Calculated properties

1. ordered In0.4Ga0.4Al0.2P [Cm]: DFT (PBEsol) longitudinal speed of sound in a polycrystal 5.666 km/s, transverse speed of sound in a polycrystal 3.174 km/s, elastic Debye temperature 374.5 K
2. HfSSe [P3m1], 2D sheet, 2L: DFT (PBE) hole mass (harmonic mean over directions) 0.209 m_e
3. In2Ga3AlN6 [P3m1]: PET-OMat-S (machine-learned potential) formation energy -0.41 eV/atom
4. CdNiCl4 [C2/m], sheet, 1 layer: DFT-LDA largest spin moment on one atom 1.386 μB
5. RuCuAg [I4mm]: PET-OMAD-S (machine-learned potential) volume 13.8 Å³/atom
6. Ti2NCl [P-3m1], (10-10) surface, 10.5 Å film: DFT (PBEsol) work function 3.79 eV
7. Au2Cu [P-3m1], indium-for-gold substitution, sublattice concentration 1/18: DFT (PBEsol) lattice constant a 2.858 Å, lattice constant c 6.567 Å, mean distance from the doped site to its 12 nearest neighbours 2.830 Å, change in volume per atom 0.886 %
8. Ga2SeS [R3m], sheet, 3 layers: PBE+D3(BJ) (remark: doubtful) ionization potential 5.09 eV
9. ordered GaTe0.25Se0.25S0.5 [P3m1], neutral tellurium self-interstitial, 32-atom supercell, elemental reference states: PET-OMAD-S+D3(BJ) (machine-learned potential) formation energy 2.17 eV
10. quartz (SiO2) [P3121], boron-for-silicon substitution, sublattice concentration 1/9: DFT (PBE) substitution energy 4.15 eV
11. ordered Ge0.5Si0.5O2 [I41md], neutral germanium monovacancy, 48-atom supercell, elemental reference states: DFT (PBEsol) formation energy 11.45 eV
12. Bi2InSbS2Te4, lead-for-bismuth substitution (site 2 of 2) in a sheet, sublattice concentration 1/4: r2SCAN meta-GGA work function 5.57 eV
13. PtCuAl3 [P3m1], neutral Pt vacancy, 30-atom cell, from the pure elements: DFT (PBE) formation energy 3.11 eV
14. wurtzite AlP, (10-10) facet, slab thickness = 10.0 Å: PBE+D3(BJ) electron affinity 3.76 eV
15. 2H-WSSe, 2D sheet, 2L: DFT (PBE) (remark: doubtful) ionization potential 4.25 eV
16. HfSiO4 [Cmmm], (010) surface, 9.8 Å film: BLYP ionization potential 6.65 eV